(2×1)-reconstructed Si(100) surface with each dimer atom capped by a single H, band of the Ru-C stretch of CH bonded to two C and Ru (the higher in wavenumber of 2 such; one mode per cell) at the reacting site after the step Si-H* + RuCp2 → Si-Ru(C5H5)* + CpH, A_cell = 1.2 nm² by DFT (PBEsol) (remark: the product may have lower forms) => harmonic wavenumber 432 cm-1
α-quartz SiO2 (P3221), B on Si's site, charge -1, C2 symmetry, local vibrational mode: the highest of 2, in a phonon gap by r2SCAN meta-GGA (remark: its lab check passed, but had no case like this; may lie within the host's longitudinal optical band) => harmonic wavenumber 905 cm-1, harmonic wavenumber (¹⁰B in place of ¹¹B at the defect's B) 934 cm-1
m-HfO₂, Mg_Hf-N_O pair, charge +2, at a 3-fold site of O, C1 symmetry, local vibrational mode: the 2nd highest of 2, an asymmetric O-N-O stretch by HSE06 at r²SCAN's lattice (remark: its lab check passed, but had no case like this) => harmonic wavenumber 1020 cm-1
(0001)-oriented β-Si₃N₄ with 6.0 NH₂ and 6.0 NH surface species per nm², loss peak (mostly the scissor of NH2 bonded to Si) in the infrared difference spectrum (after less before, reacting groups only, field normal to the surface, 20 cm-1 line width) of the step N-H* + SiH2I2 → N-SiH2I* + HI, A_cell = 1.5 nm² by r²SCAN+rVV10 (remark: such values missed their lab check in r2SCAN+rVV10; the product may have lower forms) => harmonic wavenumber 1528 cm-1
hydroxylated α-Al2O3(0001), with 15.3 bridging OH per nm², band of the O-H stretch of OH bonded to two Al (the lower in wavenumber of 2 such; 7 modes per cell), 1.4 nm² cell by r²SCAN+rVV10 (remark: such values missed their lab check in r2SCAN+rVV10) => harmonic wavenumber (intensity-weighted mean) 3808 cm-1, anharmonic wavenumber (Morse estimate) 3620 cm-1, harmonic wavenumber with D in place of H 2770 cm-1